Computed values

We ran optB88-vdW on HfSe6Te2W3 (space group P-6m2, no. 187) and found that its formation energy is -0.52 eV/atom.